DFT results

ordered CsBr0.5Cl0.5 in Fm-3m; PBE+D3(BJ); ΔE_f: -2.0 eV atom⁻¹
PdNiSi2 in Pmn21; DFT (PBEsol); ΔE_f: -0.6 eV atom⁻¹
In2C3N6 in R-3c; rev-vdW-DF2 (remark: doubtful: it includes the strain energy of another functional's geometry); ΔE_f: 0.0 eV atom⁻¹
ordered Hg0.25Zn0.75Te in Cm; PET-MAD-S 1.6 (machine-learned potential); ΔE_f: -0.5 eV atom⁻¹
D019 Mg3Sn; PET-MAD-S 1.6 (machine-learned potential); ΔE_f: -0.1 eV atom⁻¹
ordered HfGe0.5Si0.5O4 in Pm; SevenNet-l3i5+D3(BJ) (machine-learned potential); ΔE_f: -2.8 eV atom⁻¹
Ag4SeTe in Pc; DFT-LDA (remark: doubtful: it includes the strain energy of another functional's geometry); ΔE_f: 0.0 eV atom⁻¹
Zr4Ru2N in Fd-3m; DFT (r2SCAN); ΔE_f: -1.0 eV atom⁻¹